Calculations on Y3Sc5S8 (R-3m) with r²SCAN yield a free-carrier plasma energy without interband screening of 6.04 eV, a lowest bulk plasmon energy of 2.92 eV, a transparency bandwidth above the plasmon resonance of 0.00 eV, a −Re(ε)/Im(ε) at a wavelength of 633 nm of 3.3, a solar absorptance of an opaque sample of 25 % and a visible transmittance T_vis at a film thickness of 10 nm of 78 %.